[harmonic transition-state theory on RPBE//rev-vdW-DF2] surface step MoHOCl3* + H* → MoOCl3* + H2* on the (110) face of molybdenum (remark: only an estimate, as no saddle converged): log₁₀(k1/s⁻¹), forward step, per site with θ = 1 for each adsorbed reactant, T = 200 °C = 4.6, log₁₀(k1/s⁻¹), forward step, per site with θ = 1 for each adsorbed reactant, T = 300 °C = 6.4, log₁₀(k1/s⁻¹), forward step, per site with θ = 1 for each adsorbed reactant, T = 400 °C = 7.6, log10(k_rev/s⁻¹) at 300 °C, per site at unit coverages = 11.8